First-principles data

BaSrHf2O6 (barium strontium hafnium oxide) [Imm2] by LDA → conduction-band effective mass 0.58 mₑ